Simulation summary

## 4H-carborundum [P6_3mc], P_Si–Ti_Si pair, 4H polytype, charge 0, spin 1/2, on the quasi-cubic site of Si and the quasi-cubic site of Si, about C1 symmetry, nucleus: Si with 4 C at 1.84 to 1.90 Å, 3.19 Å from the atom with the most spin
PBEsol on HSE06 geometries results
remark: the isotropic part lacks core polarization
A_iso(²⁹Si): -30.4 MHz
²⁹Si anisotropic hyperfine parameter b (with A∥ = a + 2b): -1.23 MHz